Calculated properties

monoclinic zirconium oxide, S at the O position (S_{O}), charge +3, spin 1/2, on the O site with 3 Zr at a mean 2.09 Å, about C1 symmetry, nucleus: O with 4 Zr at 2.07 to 2.30 Å, 2.61 Å from the atom with the most spin by r²SCAN on HSE06 geometries (remark: this charge is never the stable one) → e²qQ/h for ¹⁷O -1.28 MHz, integrated spin magnetization in the atom's Voronoi volume 0.017 electrons
monoclinic HfO2 [P21/c], La on Hf's site next to Ta on Hf's site, charge -1, spin 1/2, about C1 symmetry, nucleus: O with 1 Ta at 2.04 Å and 2 Hf at 2.08 to 2.13 Å, 2.04 Å from the atom with the most spin by DFT-HSE06 (remark: the sign means little, as η is near 1) → e²qQ/h for ¹⁷O -1.80 MHz, EFG asymmetry parameter η 0.95
anatase titania [No. 141], Mn at the Ti position (Mn_{Ti}), charge +1, spin 2, about Cs symmetry, nucleus: O with 1 Mn at 1.84 Å and 2 Ti at 1.95 to 1.99 Å, 1.84 Å from the atom with the most spin by r²SCAN on HSE06 geometries (remark: a lower, rearranged state exists; a state with opposed spins is lower; the ground state is unsure) → e²qQ/h for ¹⁷O -3.81 MHz, integrated spin magnetization in the atom's Voronoi volume 0.036 electrons
α-quartz silicon dioxide [No. 154], Al–S defect pair (Al_{Si}–S_{O}), charge +2, spin 1/2, about C1 symmetry, nucleus: O with 2 Si at 1.62 to 1.63 Å, 2.85 Å from the atom with the most spin by r²SCAN on HSE06 geometries → e²qQ/h for ¹⁷O -4.97 MHz, integrated spin magnetization in the atom's Voronoi volume 0.033 electrons
ordered Hf0.5Zr0.5O2 [No. 7], Al–W defect pair (Al_{Zr}–W_{Hf}), polar orthorhombic phase, Hf and Zr in alternate (001) planes, charge -3, spin 1, about C1 symmetry, nucleus: O with 1 Hf at 2.03 Å, 1 Zr at 2.08 Å and 1 W at 2.10 Å, 2.1 Å from the atom with the most spin by DD-PBE0 on HSE06 geometries (remark: the sign means little, as η is near 1) → e²qQ/h for ¹⁷O -2.45 MHz
α-quartz germanium oxide [No. 152], F–Y defect pair (F_{O}–Y_{Ge}), charge -1, spin 1/2, about C1 symmetry, nucleus: O with 2 Ge at 1.74 to 1.77 Å, 3.41 Å from the atom with the most spin by r²SCAN on HSE06 geometries (remark: this charge is never the stable one) → e²qQ/h for ¹⁷O -7.05 MHz, integrated spin magnetization in the atom's Voronoi volume 0.016 electrons
α-aluminium oxide, Y–Y defect pair (Y_{Al}–Y_{Al}), charge +2, spin 1, about C1 symmetry, nucleus: O with 3 Al at 1.89 to 2.01 Å and 1 Y at 2.52 Å, 7.33 Å from the atom with the most spin by r²SCAN on HSE06 geometries → e²qQ/h for ¹⁷O -8.28 MHz, integrated spin magnetization in the atom's Voronoi volume 0.525 electrons
hafnon (hafnium orthosilicate), P–Ti defect pair (P_{Si}–Ti_{Hf}), charge 0, spin 1/2, about C2v symmetry, nucleus: O with 1 Si at 1.62 Å, 1 Hf at 2.10 Å and 1 Ti at 2.14 Å, 2.14 Å from the atom with the most spin, mean of 2 alike by DD-PBE0 on HSE06 geometries (remark: the sign means little, as η is near 1) → e²qQ/h for ¹⁷O -2.84 MHz
indium gallium zinc oxide [No. 10], Li–Zn defect pair (Li_{Zn}–Zn_{Ga}), Ga and Zn ordered in rows, charge +1, spin 3/2, about C1 symmetry, nucleus: O with 1 Ga at 1.92 Å, 1 Li at 2.00 Å and 1 Zn at 2.05 Å, 3.34 Å from the atom with the most spin by r²SCAN on HSE06 geometries → e²qQ/h for ¹⁷O -10.5 MHz, integrated spin magnetization in the atom's Voronoi volume 0.698 electrons
hexagonal lanthanum(III) oxide, Hf–vacancy defect pair (Hf_{La}–V_{O}), charge -3, spin 1, on the O site with 4 La at a mean 2.39 Å, about Cs symmetry, nucleus: O with 1 Hf at 2.04 Å and 3 La at 2.43 to 2.61 Å, 2.61 Å from the atom with the most spin by PBEsol on HSE06 geometries (remark: the ground state is unsure; the sign means little, as η is near 1) → e²qQ/h for ¹⁷O -1.03 MHz
magnesia, N–vacancy defect pair (N_{O}–V_{Mg}), charge 0, spin 1/2, about Cs symmetry, nucleus: O with 6 Mg at 1.96 to 2.16 Å, 3.24 Å from the atom with the most spin by r²SCAN on HSE06 geometries (remark: this charge is never the stable one) → e²qQ/h for ¹⁷O -0.53 MHz, integrated spin magnetization in the atom's Voronoi volume 0.013 electrons
ZrSiO4 [I41/amd], Al on Si's site next to F on O's site, charge -1, spin 1/2, about Cs symmetry, nucleus: O with 1 Si at 1.61 Å and 2 Zr at 2.19 to 2.21 Å, 2.21 Å from the atom with the most spin, mean of 2 alike by PBEsol on HSE06 geometries (remark: the sign means little, as η is near 1) → e²qQ/h for ¹⁷O -2.40 MHz
β-gallia [No. 12], Ca–vacancy defect pair (Ca_{Ga}–V_{Ga}), charge -1, spin 1/2, on the Ga site with 4 O at a mean 1.84 Å and the Ga site with 6 O at a mean 2.00 Å, about C1 symmetry, nucleus: O with 1 O at 1.30 Å, 1 Ga at 2.18 Å and 1 Ca at 2.37 Å, with the most spin by r²SCAN on HSE06 geometries (remark: the sign means little, as η is near 1) → e²qQ/h for ¹⁷O 14.8 MHz
bixbyite yttrium(III) oxide, Si–H defect pair (Si_{Y}–H_{i}), charge +1, spin 1/2, on the Y site with 6 O at a mean 2.28 Å, about C1 symmetry, nucleus: O with 1 Si at 1.67 Å and 3 Y at 2.34 to 2.63 Å, 1.67 Å from the atom with the most spin by r²SCAN on HSE06 geometries (remark: this charge is never the stable one) → e²qQ/h for ¹⁷O -3.01 MHz, integrated spin magnetization in the atom's Voronoi volume 0.075 electrons
tetragonal SrTiO3 [I4/mcm], Ir on Ti's site, charge +2, spin 3/2, about C1 symmetry, nucleus: O with 2 Ti at 1.91 to 2.01 Å and 2 Sr at 2.70 to 2.72 Å, 4.31 Å from the atom with the most spin, mean of 6 alike by r²SCAN on HSE06 geometries (remark: some of the distortion may be the host's own) → e²qQ/h for ¹⁷O -0.81 MHz, integrated spin magnetization in the atom's Voronoi volume 0.009 electrons
cassiterite (stannic oxide), N–N defect pair (N_{O}–N_{O}), charge 0, spin 1, about C2h symmetry, nucleus: O with 3 Sn at 2.06 to 2.08 Å, 2.92 Å from the atom with the most spin, mean of 4 alike by r²SCAN on HSE06 geometries → e²qQ/h for ¹⁷O 6.00 MHz, integrated spin magnetization in the atom's Voronoi volume 0.024 electrons